With harmonic transition-state theory on optB88-vdW//rev-vdW-DF2, we obtain for W(OH)F$_4$(ads) → WF$_4$(ads) + OH(ads) on W(110) (remark: the same calculation in rev-vdW-DF2 missed its lab check on barriers) a log10 of the forward rate constant in s⁻¹ at 200 °C of 10.7, a log10 of the forward rate constant in s⁻¹ at 300 °C of 10.9, a log10 of the forward rate constant in s⁻¹ at 400 °C of 11.1 and a log₁₀(k_−1/s⁻¹), reverse step, per site with θ = 1 for each reacting adsorbate, T = 300 °C of 6.9.

Calculations on CH$_3$CH$_2$C_ad → CH$_3$CHC_ad + H_ad on IrSi (011) (Si-terminated, axes b < a < c) with harmonic transition-state theory on RPBE//rev-vdW-DF2 yield a log10 of the forward rate constant in s⁻¹ at 200 °C of 1.6, a log10 of the forward rate constant in s⁻¹ at 300 °C of 3.6, a log10 of the forward rate constant in s⁻¹ at 400 °C of 5.0 and a log₁₀(k_−1/s⁻¹), reverse step, per site with θ = 1 for each reacting adsorbate, T = 300 °C of 3.6.

Calculations on the decomposition of chemisorbed or physisorbed CH$_3$CC to surface-bound CH$_2$CC and H on Ni/Si-terminated NiSi(111) with harmonic transition-state theory on RPBE//rev-vdW-DF2 yield a log10 of the forward rate constant in s⁻¹ at 200 °C of 5.3, a log10 of the forward rate constant in s⁻¹ at 300 °C of 6.6, a log10 of the forward rate constant in s⁻¹ at 400 °C of 7.6 and a log₁₀(k_−1/s⁻¹), reverse step, per site with θ = 1 for each reacting adsorbate, T = 300 °C of 5.5.

Calculations on the reaction SiCl3I* → SiCl2I* + Cl* on Si-terminated NiSi2(111) with harmonic transition-state theory on optB88-vdW//rev-vdW-DF2 (remark: the same calculation in rev-vdW-DF2 missed its lab check on barriers) yield a log10 of the forward rate constant in s⁻¹ at 200 °C of 4.1, a log10 of the forward rate constant in s⁻¹ at 300 °C of 5.8, a log10 of the forward rate constant in s⁻¹ at 400 °C of 7.0, a log₁₀(k_−1/s⁻¹), reverse step, per site with θ = 1 for each reacting adsorbate, T = 300 °C of -4.3 and a log10 of the reaction probability per gas-surface collision at 300 °C of -5.9.

Calculations on CH$_2$C(CH$_2$)OH(a) → CH$_2$C(CH$_2$)O(a) + H(a) on the Cu(111) facet with harmonic transition-state theory on optB88-vdW//rev-vdW-DF2 (remark: the same calculation in rev-vdW-DF2 missed its lab check on barriers) yield a log10 of the forward rate constant in s⁻¹ at 200 °C of 4.8, a log10 of the forward rate constant in s⁻¹ at 300 °C of 6.1, a log10 of the forward rate constant in s⁻¹ at 400 °C of 7.1 and a log₁₀(k_−1/s⁻¹), reverse step, per site with θ = 1 for each reacting adsorbate, T = 300 °C of 6.5.

Calculations on Co(tmeda)Cl$_2$* + AlH$_2$* → Co(tmeda)Cl* + AlH$_2$Cl* on the Al/Co-terminated CoAl(110) surface (tmeda: tetramethylethylenediamine) with harmonic transition-state theory on optB88-vdW//rev-vdW-DF2 (remark: the same calculation in rev-vdW-DF2 missed its lab check on barriers; only an estimate, as no saddle converged; further bonds break past the saddle) yield a log10(k$_f$/s⁻¹) at 200 °C, per site at unit coverages of 4.8, a log10(k$_f$/s⁻¹) at 300 °C, per site at unit coverages of 6.2, a log10(k$_f$/s⁻¹) at 400 °C, per site at unit coverages of 7.2 and a log₁₀(k_−1/s⁻¹), reverse step, per site with θ = 1 for each reacting adsorbate, T = 300 °C of -6.6.

Calculations on *SiCl$_2$N(C(CH$_3$)(NCH$_3$))(CH$_3$) → *Me-amd + *SiCl$_2$ on CoSi$_2$(111) (Si-term.) (Me-amd: N,N'-dimethylacetamidinate) with harmonic transition-state theory on optB88-vdW//rev-vdW-DF2 (remark: the same calculation in rev-vdW-DF2 missed its lab check on barriers) yield a log10 of the forward rate constant in s⁻¹ at 200 °C of 3.9, a log10 of the forward rate constant in s⁻¹ at 300 °C of 5.4, a log10 of the forward rate constant in s⁻¹ at 400 °C of 6.4 and a log₁₀(k_−1/s⁻¹), reverse step, per site with θ = 1 for each reacting adsorbate, T = 300 °C of 8.3.

Calculations on the reaction Al(C2H5)* → Al* + C2H5* on Al-terminated Al3Ta(110) with harmonic transition-state theory on rev-vdW-DF2 (remark: this method missed its lab check on barriers) yield a log10 of the forward rate constant in s⁻¹ at 200 °C of 7.0, a log10 of the forward rate constant in s⁻¹ at 300 °C of 7.9, a log10 of the forward rate constant in s⁻¹ at 400 °C of 8.5 and a log₁₀(k_−1/s⁻¹), reverse step, per site with θ = 1 for each reacting adsorbate, T = 300 °C of 6.9.